{"compound": "Fe3Co3Ge2", "space_group": "P-4m2, no. 115", "method": "r²SCAN", "density [g/cm³]": 8.86, "energy above competing phases [meV/atom]": 12, "cohesive energy [eV/atom]": 4.65, "states at Fermi level [per eV per atom]": 0.30}